Sr₆TiO₈ (Fm3̄m), Ho_Sr defect by HSE06 hybrid DFT (remark: further charges may be stable; 4f levels left out) → E(0/+) - E_VBM 3.93 eV, E_CBM - E(0/+) 0.82 eV
polar orthorhombic HfO₂ (Pca2₁), nearest-neighbor Ti_Hf–Oᵢ pair by HSE06 hybrid DFT (remark: the host may rearrange around O_i(+2)) → binding energy for (Ti_Hf–Oᵢ) (q = +2) formed from Ti_Hf (q = 0) + Oᵢ (q = +2) (positive = bound) 0.58 eV
Al5O6(BO3) (Cmc21), neutral B vacancy, B-rich by r2SCAN meta-GGA → unrelaxed E_form 12.21 eV, net moment change 1 μ_B
ZnSc₂Se₄(1 1 0) (Fd3̄m), terminated by half a plane of ScSe₂, with ZnScSe₂ beneath, from the bulk band edges by r2SCAN meta-GGA → ionization potential (IP) 5.94 eV
Mg₂HgZnSe₄ (I4̄2m), Al_Mg defect by HSE06 hybrid DFT → E(0/+) - E_VBM 2.11 eV, E_CBM - E(0/+) 0.02 eV
NdZnSn(101̄4) (P6₃/mmc), Zn-terminated, with Sn, Sn, Zn and 4 Nd beneath by r2SCAN meta-GGA → E_surf 1.01 J m-2
NiAl0.733Sc0.267 (Pm-3m), random alloy by r2SCAN meta-GGA → average Ni–Al bond length 2.53 angstrom, average Ni–Sc bond length 2.62 angstrom
α-Al₂O₃, nearest-neighbor Cl_O–Ge_Al pair by HSE06 hybrid DFT → magnetic moment (q = +2) 0 μ_B, magnetic moment (q = 0) 0 μ_B, magnetic moment (q = -1) 1 μ_B, magnetic moment (q = -2) 0 μ_B
Th₂O(PO₄)₂ (Cmce), Hᵢ defect by HSE06 hybrid DFT → E(-/+) - E_VBM 4.62 eV, E_CBM - E(-/+) 2.33 eV
MgAl₂SiN₄ (I4̄2m), Ti_Al defect by r²SCAN with HSE06 band edges (remark: further charges may be stable) → number of unpaired electrons per defect of charge +1 0.00, number of unpaired electrons per defect of charge 0 1
Ca5Si4 (C2/m), (100) surface, ending in Ca over CaSi by r2SCAN meta-GGA → E_surf 0.62 J m-2
Hf₂AlN(0001) (R3̄m), Hf-terminated, with N beneath by r2SCAN meta-GGA → E_vac − E_F 4.62 eV